DFT results

unsupported (010) nanosheet comprising 6 cationic layers of m-Hf0.5Zr0.5O2 (P21/c), alternating Hf/Zr planes, (2×1) surface cell, no adsorbates
functional: HSE06 on r2SCAN+rVV10 geometries
remark: this method missed its lab check; the k-mesh can miss a band edge
ionisation energy (from the bulk band edge, mean of both faces): 8.91 eV

a free-standing (011) film of 8 cation layers cut from monoclinic (P21/c) HfO2, with 2 × (O replaced by 2 F) on each face per 37 Å² cell
functional: r2SCAN+rVV10
remark: not checked against measurements; the k-mesh can miss a band edge
ionisation energy (mean of both faces): 9.77 eV
electron affinity (mean of both faces): 5.08 eV
calculated band gap (counting any surface states): 4.70 eV

isolated slab with 4 metal-atom layers built from bulk non-polar Pbcn ZrO2 in the (110) orientation, Miller indices referred to a 5.0 × 5.6 × 5.2 Å cell, clean surface
functional: r2SCAN+rVV10
remark: not checked against measurements; the Pbcn crystal isn't quite a minimum; it may have no barrier to the lower form; only metastable; the k-mesh can miss a band edge
ionisation energy (mean of both faces): 6.20 eV
electron affinity (mean of both faces): 1.98 eV
calculated band gap (counting any surface states): 4.22 eV